crystal & symmetry & method & ε″ (interband, 3 eV) & ε″ (interband, 5 eV) \\
\hline
LaMnC2 & Amm2 & r²SCAN & 12 & 6.5 \\